DFT results

1. cubic Mo (space group Im-3m, #229), H bound to a monovacancy: PBEsol on rescaled r2SCAN geometries (remark: not checked against measurements) log10 of the vacancies per host atom needed to trap half of the H (100 °C) -16.1, log10 of the vacancies per host atom needed to trap half of the H (400 °C) -9.3, log10 of the vacancies per host atom needed to trap half of the H (800 °C) -6.3
2. gas-phase ion-pair formation e⁻ + SnCl(NMe2)2 → SnCl(NMe2)⁺ + NMe2⁻ + e⁻: PBE0-D3(BJ)//ωB97X-D3(BJ) (remark: not checked against measurements; a structure keeps a stray imaginary mode) thermochemical threshold energy at 0 K 8.05 eV